Simulation summary

r2SCAN gives an H atom (neighbours Ga at 1.52 Å (which has 3 O); nearest O at 2.22 and 2.57 Å) at interstitial H (charge -1; as H on metal; nearest metals Ga at 1.5 Å, Zn at 2.5 Å, In at 2.6 Å, Zn at 2.9 Å and In at 3.3 Å) in amorphous InGaZnO4 generated with a cooling rate of 270 K/ps (remark: such values missed their lab check, which had only other elements; a learned potential made the glass; usually not the lowest form at this charge) a quadrupole coupling C_Q of ²H of 0.083 MHz and a field-gradient asymmetry η of 0.07.